DFT results

1. BiSb3Te6 (Pm), sheet, 2 layers: r2SCAN+D4 electron affinity 4.21 eV